Computed values

r²SCAN run on a-InGaZnO4 obtained at a quenching rate of 3 K ps⁻¹, In atom (bonded to 5 O; 3.42 Å from the defect) at interstitial H (charge +1; as a hydroxyl; nearest metals Zn at 2.4 Å, Zn at 2.5 Å, In at 2.6 Å, In at 2.8 Å and Ga at 3.3 Å) (remark: not checked against measurements; a learned potential made the glass; without the cell's charged background, about 0.2 eV higher per unit of positive charge; with the core hole its sign may differ) finished: initial-state In 1s core-level binding energy shift relative to the In average in the defect-free film = 0.51 eV, initial-state In 1s core-level shift (CLS) from the same atom's binding energy in the pristine structure = 0.01 eV
r²SCAN run on amorphous oxide with a metal composition of In:Ga:Zn = 4:1:1, In atom (bonded to 6 O; 2.67 Å from the defect) at interstitial H (charge -1; as a hydroxyl; nearest metals In at 2.5 Å, Zn at 2.6 Å, In at 2.7 Å, In at 2.7 Å and In at 3.0 Å) (remark: not checked against measurements; a learned potential made the glass; it may ionize in a larger cell; metals trap two of the electrons, and in HSE06 such forms are almost never as stable as charge +1; without the cell's charged background, about 0.2 eV higher per unit of positive charge; with the core hole its sign may differ) finished: initial-state In 1s core-level binding energy shift relative to the In average in the defect-free film = -0.29 eV, initial-state In 1s core-level shift (CLS) from the same atom's binding energy in the pristine structure = -0.32 eV
r²SCAN run on amorphous In-Ga-Zn oxide (In:Ga:Zn = 2:1:1), In atom (neighbours O at 2.07, 2.08, 2.12, 2.21, 2.29 and 2.41 Å; nearest metal In at 3.18 Å), defect-free, quenched sample 5 (remark: not checked against measurements; a learned potential made the glass) finished: initial-state In 1s core-level binding energy shift relative to the In average in the defect-free film = -0.24 eV